First-principles data

Crystal, Symmetry, System, Theory, Remark, Result
a-GaZnO (Ga:Zn = 5:1), -, "Ga atom (bonded to 4 O; 3.77 Å from the defect) at an O vacancy (charge +2; the missing O was bonded to 3 Ga; nearest metals Ga at 1.8 Å, Ga at 2.4 Å, Ga at 2.6 Å, Ga at 2.9 Å and Ga at 3.3 Å)", DFT-r2SCAN, such values missed their lab check; a learned potential made the glass; includes a lasting rearrangement of the glass, gallium-71 quadrupolar coupling C_Q 19.4 MHz; asymmetry parameter of the nuclear quadrupole interaction 0.87
hydrolytic cleavage of the silicon–oxygen bond of the low-k organosilicate model compound Si(CH3)(OH)2-OSiH3 by H3O⁺ in aqueous acid, -, "no added explicit water, 1 mol L⁻¹ etchant, associative reaction path", ωB97M-V/C-PCM//B3LYP-D4, this method missed its lab check; with so few waters the barrier may be far off, "largest free energy barrier at 25 °C measured from the reactants or any preceding minimum 55.3 kJ/mol; log10 k (Eyring, per bond, k in s⁻¹, 25 °C, 1 M etchant) 3.1"
MgZnSe2, P-4m2, "Ge on Mg's site, an ordered alloy", r²SCAN+rVV10 with HSE06 band edges, a further charge may be stable, maximum stable charge state 2 e; minimum stable charge state 0.00 e
a-InZnO (In:Zn = 1:2), -, "In atom (neighbours O at 2.04, 2.06, 2.10, 2.20 and 2.47 Å; nearest metal Zn at 3.18 Å), pristine, quenched model 4", HSE06 ΔSCF on r²SCAN geometries, not checked against measurements; a learned potential made the glass, In 3d core-level binding energy shift relative to the In average in the defect-free film 0.14 eV
β-phase Si3N4(0001) at coverages of 6.0 NH2 nm⁻² and 6.0 NH nm⁻², -, "reaction N-H* + Al(iBu)3 → N-Al(iBu)2* + isobutane (first ligand exchange), lateral cell size 1.50 nm²", HSE06-D3(BJ)//r²SCAN+rVV10, not checked against measurements, "pre-reaction adsorption energy (negative = energetically favorable) -1.87 eV; net energy change from isolated reactants to isolated products -1.60 eV; overall reaction energy at the most favourable site found (isolated reactants → isolated products) -1.89 eV; energy of the adsorbed products relative to the separated reactants, prior to desorption -1.96 eV; desorption energy of the gas-phase product 0.36 eV"
gaseous Te(SH), -, name: (sulfanyl)tellurium, binary-encounter-Bethe (BEB) theory on Hartree-Fock orbitals with an ωB97M-V threshold, this method missed its lab check, peak electron-impact TICS 9.40 Å²
gaseous IrH2Cl2, -, name: dichlorodihydridoiridium, G0W0@ωB97X-D3(BJ)//ωB97X-D3(BJ), not checked against measurements, "binding energy of occupied level 13 counted down from the HOMO, degenerate levels counted once 14.3 eV; binding energy of occupied level 14 counted down from the HOMO, degenerate levels counted once 14.9 eV; binding energy of occupied level 15 counted down from the HOMO, degenerate levels counted once 14.9 eV; binding energy of occupied level 16 counted down from the HOMO, degenerate levels counted once 24.7 eV; binding energy of occupied level 17 counted down from the HOMO, degenerate levels counted once 25.2 eV"
acid dissociation [Bi(C4H5O6)(H2O)7]²⁺ ⇌ [Bi(C4H4O6)(H2O)5]⁺ + 2 H2O + H⁺ in water, -, "ligand, in any protonation state: L-tartrate", PBE0-D3(BJ)/SMD//B3LYP-D4 with 12 explicit outer waters, the same calculation in ωB97M-V/SMD missed its lab check; the method's mean absolute error on like measurements is 2.2 log units, acid dissociation exponent at 25 °C -3.5
stibnite antimony trisulfide, -, "point defect Na_{Sb}, Wyckoff position 4c, coordinated by 6 S at an average distance of 2.84 Å", DD-RSH-CAM, -, E(2+/0) - E_VBM 0.34 eV; E_CBM - E(2+/0) 1.47 eV
aqueous etch step in which HF2⁻ breaks the Si-O bond of the Hf-silicate cluster SiF3-OHf(OH)3, -, "extra explicit waters: 3, etchant: 1 M, mechanism: associative", ωB97M-V/C-PCM//B3LYP-D4, "this method missed its lab check; the metal has fewer neighbors than in many solids, so may react far more easily than its film; the metal may hold too few waters; forms with a further bridge, which can be much lower, were left out", "largest free energy barrier at 25 °C measured from the reactants or any preceding minimum 49.8 kJ/mol; log10 k (Eyring, per bond, k in s⁻¹, 25 °C, 1 M etchant) 4.1"
amorphous Ga-Zn oxide (Ga:Zn = 1:2), -, "O atom (bonded to 1 Ga and 2 Zn; 2.94 Å from the defect) at an O vacancy holding one H (charge +1; as H on metal; the missing O was bonded to 1 Ga and 3 Zn; nearest metals Ga at 1.7 Å, Zn at 2.2 Å, Zn at 2.3 Å, Zn at 2.6 Å and Zn at 3.4 Å)", DFT-r2SCAN, such values missed their lab check; a learned potential made the glass, ¹⁷O QCC (C_Q) 4.60 MHz; asymmetry parameter of the nuclear quadrupole interaction 0.19
bare monoclinic HfO2(-111), -, "O atom (bonded to O and 2 Hf of the surface) of adsorbed atomic O, coverage 0.76 per nm²", r²SCAN on r²SCAN+rVV10 geometries, -, O Bader charge (ground state) -0.63 e
phosphosilicate glass with one P to eight Si (modelled as Si32P4O74), -, "reaction Si-O + H2S → Si-SH + H-O of one molecule with one Si-O bond, at one 1.62 Å bond picked as typical, with the attacked Si bonded to 4 O, and the leaving O to 2 Si at an angle of 141° to the bond", PBE0-D3(BJ) on r²SCAN+rVV10 geometries, the same calculation in r2SCAN+rVV10 missed its lab check on reaction energies; the glass is a bond-switching model; other bonds change too, reaction energy relative to the gas-phase molecule and the pristine glass (negative = exothermic) 1.51 eV
dissociation of adsorbed H2 into 2 H adatoms on Rh(211) at a Cp coverage of 2.2 nm⁻², -, lateral cell area: 1.78 nm², harmonic transition-state theory on optB88-vdW//rev-vdW-DF2, "the same calculation in rev-vdW-DF2 missed its lab check on clean surfaces' barriers; the layer rearranges into a higher form than its reference, and a lower one may exist", "log10 of the reverse rate coefficient in s⁻¹ per surface site at 300 °C, for unit coverages of the reacting species 4.9; log10 of the reactive sticking coefficient at 300 °C, neglecting site blocking by the layer -2.7"
glassy Y2Si2O7, -, "one Kr atom, at one cell's bottleneck, in a ring of 2 Y, 5 Si and 7 O atoms, centred 1.41 Å from the nearest atom of the undisturbed glass, closest contact Kr to O 2.57 Å", PBE0-D3(BJ) on r²SCAN+rVV10 geometries, not checked against measurements; a learned potential made the glass; bonds of the glass change; a lower path may be missing, "permeation activation energy EP (maximum along the most favorable pathway through the glass, measured from the free gas) 3.97 eV; diffusion barrier (highest point on the lowest-barrier path through the glass, relative to the lowest-energy site) 3.12 eV"
a-GaZnO (Ga:Zn = 2:1), -, "O atom (bonded to 3 Ga; 3.34 Å from the defect) at interstitial H (charge -1; as H on metal; nearest metals Ga at 1.6 Å, Zn at 2.5 Å, Zn at 3.0 Å, Zn at 3.1 Å and Zn at 3.2 Å)", DFT-r2SCAN, such values missed their lab check; a learned potential made the glass; usually not the lowest form at this charge, ¹⁷O QCC (C_Q) 5.78 MHz; asymmetry parameter of the nuclear quadrupole interaction 0.23